Simulation summary

GeSi₂N₄ (P2₁/m) / GGA-PBEsol / V/N: 11.1 Å³ per atom